Calculated properties

| Crystal | Symmetry | System | Method | Result |
|---|---|---|---|---|
| CaGd2O4 | Fd-3m | - | r2SCAN meta-GGA | largest local moment 6.86 Bohr magnetons; μ_0M_s 0.00 T; energy change from FM to the most stable non-FM ordering -4 meV per magnetic atom |
| B2 RuGa | Pm-3m | - | r2SCAN meta-GGA | magnetic moment per atom 0.00 μ_B/atom |
| Mn2Fe5Al | I4/mmm | (001) face | r2SCAN meta-GGA | surface energy per unit area 2.43 J/m2 |
| V2Si2O7 | P-1 | transition: Néel | HSE06 fit to orders | mean-field Néel temperature T_N from HSE06 energy mapping 44 K; paramagnetic Curie temperature θ_p by energy-mapping analysis with HSE06 -14 K |